SrSnTi$_{2}$O$_{6}$ (strontium tin titanium oxide) (P4/mmm, #123) by vdW-DF-C09 (remark: doubtful) -> hole mass (harmonic mean over directions) 0.799 m_e
GeSi15 (Amm2), +1.5% biaxial strain in the (010) plane, other dimensions held by GFN1-xTB (tight binding) -> hole mass (harmonic mean over directions) 0.302 m_e, energy relative to the unstrained cell 5.791 meV/atom, mean in-plane stress, positive in tension 2.676 GPa